{"formula": "HfAl₂O₅ in non-crystalline form", "case": "one H2 molecule, at one cell's lowest site, centred 2.29 Å from the nearest atom of the undisturbed glass, closest contact H to O 2.01 Å, at rest", "xc": "r2SCAN+rVV10", "remark": "a learned potential made the glass; for the intact gas, which may also react with the glass", "highest harmonic eigenfrequency of the guest with the glass immobilised [cm-1]": 4330, "2nd largest harmonic wavenumber of the guest species with the host immobilized [cm-1]": 740, "3rd highest harmonic frequency from the guest-only partial Hessian [cm-1]": 570, "4th largest harmonic wavenumber of the guest species with the host immobilized [cm-1]": 480, "5th largest harmonic wavenumber of the guest species with the host immobilized [cm-1]": 400, "6th largest harmonic wavenumber of the guest species with the host immobilized [cm-1]": 350}